We ran HSE06 on BeO (space group Fm-3m) and found that its me* is 0.43 mₑ.